DFT (r2SCAN) gives a pair made of Si-site B and O-site F in alpha-quartz SiO2 (space group P3_221) (charge 0, C1 symmetry, local vibrational mode: the 5th highest of 5, in a phonon gap) (remark: its lab check passed, but had no case like this; may lie within the host's longitudinal optical band) a harmonic wavenumber of 904 cm-1 and a harmonic wavenumber (¹⁰B in place of ¹¹B at the defect's B) of 911 cm-1.
ωB97X-D3(BJ) predicts that gaseous BiBr2⁺ (singlet, cation of: bismuth dibromide) has a harmonic wavenumber (mode 1 of 3 in ascending order) of 85 cm-1, a harmonic wavenumber (mode 2 of 3 in ascending order) of 279 cm-1 and a harmonic wavenumber (mode 3 of 3 in ascending order) of 286 cm-1.
ωB97X-D3(BJ) predicts that gaseous AsClBr2⁺ (doublet, cation of: dibromochloroarsine) has a harmonic wavenumber (mode 1 of 6 in ascending order) of 100 cm-1, a harmonic wavenumber (mode 2 of 6 in ascending order) of 129 cm-1, a harmonic wavenumber (mode 3 of 6 in ascending order) of 151 cm-1, a harmonic wavenumber (mode 4 of 6 in ascending order) of 312 cm-1, a harmonic wavenumber (mode 5 of 6 in ascending order) of 371 cm-1 and a harmonic wavenumber (mode 6 of 6 in ascending order) of 485 cm-1.
ωB97X-D3(BJ) gives gaseous GaOBr (name: bromooxogallium) a harmonic wavenumber (mode 1 of 4 in ascending order) of 150 cm-1, a harmonic wavenumber (mode 2 of 4 in ascending order) of 150 cm-1, a harmonic wavenumber (mode 3 of 4 in ascending order) of 334 cm-1 and a harmonic wavenumber (mode 4 of 4 in ascending order) of 967 cm-1.